DFT results

Crystal & Symmetry & Case & Theory & Longest distance from In to its first shell of neighbours [Å] & Change in volume [%] \\
\hline
monoclinic InCuO & C2/c & at 4 GPa & r2SCAN meta-GGA & 2.377 & -7.346 \\